First-principles data

r²SCAN gives an O atom (bonded to 3 In and 1 Ga; 2.35 Å from the defect) at an O vacancy (charge +2; the missing O was bonded to 1 In and 2 Ga; nearest metals Ga at 1.9 Å, Ga at 2.2 Å, In at 2.7 Å, Ga at 3.2 Å and Zn at 3.5 Å) in low-density a-InGaZnO₄ (ρ = 5.24 g/cm³) (remark: such values missed their lab check; a learned potential made the glass) a quadrupole coupling C_Q of ¹⁷O of 3.38 MHz and a field-gradient asymmetry η of 0.51.